SiOCH model surface of methylated a-SiO$_{2}$ (2.8 Si-CH$_{3}$/nm², 1.4 OH/nm²), reaction O-H* + Mn(iPr-amd)2 → O-Mn(iPr-amd)* + HiPr-amd (Mn(iPr-amd)2 = bis(N,N'-diisopropylacetamidinato)manganese), supercell area of 1.45 nm² / ωB97M-V//r2SCAN+rVV10 (remark: not checked against measurements; one patch of a glass that a learned potential made; the slab may have a lower form) / ΔE, separated reactants → adsorbed products: -2.16 eV / overall reaction energy, separated reactants to separated products: -0.36 eV / energy cost of desorbing the volatile by-product: 1.80 eV
bare NiSi(010) slab cut from the Pnma cell with b as its shortest edge, reaction Hf(NMe2)4 → C8H23HfN4* + H* (by C-H scission; Hf(NMe2)4 = tetrakis(dimethylamido)hafnium) at a full inhibitor layer of aniline (bound by aniline → C6H6N* + H*; 2.7 per nm²), less one molecule per cell,, supercell area of 1.13 nm² / optB88-vdW//r2SCAN+rVV10 (remark: not checked against measurements; the slab has a lower form) / ΔE, separated reactants → adsorbed products: -0.35 eV
clean (0001) facet of Ru, reaction [C2H5S]* + Hf(NMe2)4 → NMe2* + [C2H5S]Hf(NMe2)3 (Hf(NMe2)4 = tetrakis(dimethylamido)hafnium) at a full inhibitor layer of diethyl disulfide (bound by Et2S2 → 2 C2H5S*; 2.5 per nm²), less one molecule per cell,, supercell area of 1.57 nm² / r2SCAN+rVV10 (remark: not checked against measurements) / ΔE, separated reactants → adsorbed products: -0.42 eV
clean (100)-oriented TiN surface, reaction RuCpEt(CO)2 → C9H9O2Ru* + H* (by C-H scission, with the H going to the surface's N; RuCpEt(CO)2 = dicarbonyl(cyclopentadienyl)(ethyl)ruthenium), supercell area of 1.16 nm² / optB88-vdW//r2SCAN+rVV10 (remark: not checked against measurements) / ΔE, separated reactants → adsorbed products: -0.35 eV
non-crystalline HfO$_{2}$ with 6.7 surface OH groups per square nanometer, reaction [C4H9S]* + HfCp(OMe)3 → OMe* + [C4H9S]Hf(C5H5)(OMe)2 (HfCp(OMe)3 = (cyclopentadienyl)trimethoxohafnium) at a full inhibitor layer of butanethiol (bound by BuSH + OH* → C4H9S* + H2O; 3.3 per nm²), supercell area of 1.19 nm² / HSE06-D3(BJ)//r2SCAN+rVV10 (remark: not checked against measurements; in the adsorbed product the ligand only bridges to the surface; one patch of a glass that a learned potential made) / ΔE, separated reactants → adsorbed products: -0.50 eV
clean (111) facet of Cu, reaction [C6H6N]* + Si(NCO)4 → NCO* + [C6H6N]Si(NCO)3 at a full inhibitor layer of aniline (bound by aniline → C6H6N* + ½ H2; 5.4 per nm²), supercell area of 1.48 nm² / r2SCAN+rVV10 (remark: not checked against measurements; a surface atom is drawn up, over an unknown barrier) / ΔE, separated reactants → adsorbed products: 0.83 eV
hydroxylated w-ZnO(0001) with 5.6 bridging OH nm⁻², reaction O-H* + HfCl4 → O-HfCl3* + HCl at a full inhibitor layer of (dimethylamino)trimethylsilane (bound by SiMe3(NMe2) + H* → SiC3H9* + C2H7N; 2.8 per nm²), supercell area of 1.44 nm² / ωB97M-V//r2SCAN+rVV10 (remark: not checked against measurements; a surface atom is drawn up, over an unknown barrier; other bonds change too; the polar slab has an unscreened field) / overall reaction energy, separated reactants to separated products: -1.04 eV
amorphous Si3N4 with 4.3 NH2 and 4.3 NH per nm², reaction N-H* + MoO2Cl2 → N-MoO2Cl* + HCl at a full inhibitor layer of octylphosphonic acid (bound by OctPO3H2 + NH2* → PC8H18O3* + NH3; 4.3 per nm²), less one molecule per cell,, 1.16 nm² cell / optB88-vdW//r2SCAN+rVV10 (remark: not checked against measurements; its edge-sharing tetrahedra may be unusually reactive; one patch of a glass that a learned potential made; the reference layer relaxed to a lower form; the slab has a lower form) / ΔE, separated reactants → adsorbed products: 0.26 eV
amorphous WO3 with 4.1 OH per nm² (a model of tungsten's native oxide), reaction C5H13O3Si* + H* → C5H14O3Si at a full inhibitor layer of trimethoxy(propyl)silane (bound by Si(nPr)(OMe)3 + H* → SiC5H13O2* + CH4O; 2.0 per nm²), 1.46 nm² cell / HSE06-D3(BJ)//r2SCAN+rVV10 (remark: r2SCAN+rVV10 missed its lab check on layers' densities and losses; one patch of a glass that a learned potential made; other bonds change too; the reference surface relaxed to a lower form) / ΔE$_{rxn}$ to the separated products: 2.22 eV / energy cost of desorbing the volatile by-product: 1.74 eV
clean (110) facet of Ta, reaction SiMe3(NMe2) → SiMe3* + NMe2* (SiMe3(NMe2) = (dimethylamino)trimethylsilane), supercell area of 1.23 nm² / rev-vdW-DF2//r2SCAN+rVV10 (remark: not checked against measurements) / ΔE, separated reactants → adsorbed products: -1.90 eV
bare Co(0001), reaction C6H9* + H2O → hexyne + OH* at a full inhibitor layer of 3-hexyne (bound by hexyne → C6H9* + ½ H2; 3.4 per nm²), 1.47 nm² cell / r2SCAN+rVV10 (remark: this method missed its lab check on layers' densities and losses) / ΔE, separated reactants → adsorbed products: -0.63 eV / overall reaction energy, separated reactants to separated products: 0.73 eV / energy cost of desorbing the volatile by-product: 1.36 eV
Si(100)-(2×1), with one H on each dimer atom, carrying the product of Si-H* + MoCp2H2 → Si-MoH2(C5H5)* + CpH, reaction MoH2(C5H5)* + H2 → MoH3* + CpH, supercell area of 1.18 nm² / r2SCAN+rVV10 (remark: not checked against measurements; the precursor's own reaction is doubtful) / ΔE, separated reactants → adsorbed products: 0.21 eV / overall reaction energy, separated reactants to separated products: 3.08 eV / energy cost of desorbing the volatile by-product: 2.87 eV
OH/H-terminated Si$_{0.5}$Ge$_{0.5}$(100) (Si-OH and Ge-H on every dimer, alternating from side to side along the row), reaction Ru(tmm)(CO)3 → Ru(tmm)(CO)2* + CO (Ru(tmm)(CO)3 = tricarbonyl(trimethylenemethane)ruthenium) at a full inhibitor layer of (dimethylamino)trimethylsilane (bound by SiMe3(NMe2) + H* → SiC3H9* + C2H7N; 3.3 per nm²), less one molecule per cell,, supercell area of 1.22 nm² / r2SCAN+rVV10 (remark: not checked against measurements; one random arrangement of the alloy) / overall reaction energy, separated reactants to separated products: 1.02 eV
clean (110) facet of W, reaction [C6H12BO2]* + HfCl4 → Cl* + [C6H12BO2]HfCl3* at a full inhibitor layer of pinacolborane (bound by HBpin → BC6H12O2* + ½ H2; 2.7 per nm²), supercell area of 1.48 nm² / rev-vdW-DF2//r2SCAN+rVV10 (remark: not checked against measurements) / ΔE, separated reactants → adsorbed products: -0.85 eV
clean (110) facet of Mo, reaction AlCl3 → AlCl2* + Cl* at a full inhibitor layer of (dimethylamino)trimethylsilane (bound by SiMe3(NMe2) → SiC5H14N* + ½ H2; 2.0 per nm²), supercell area of 1.54 nm² / optB88-vdW//r2SCAN+rVV10 (remark: not checked against measurements; other bonds change too; the inhibitors move aside, over an unknown barrier) / ΔE, separated reactants → adsorbed products: -2.72 eV
clean distorted cubic-phase TaN(100), reaction C2H3O2* + H2 → AcOH + H* at a full inhibitor layer of acetic acid (bound by AcOH → C2H3O2* + ½ H2; 5.2 per nm²), supercell area of 1.54 nm² / optB88-vdW//r2SCAN+rVV10 (remark: r2SCAN+rVV10 missed its lab check on layers' densities and losses; the ideal slab's distortion is peculiar to this cell) / ΔE, separated reactants → adsorbed products: 0.96 eV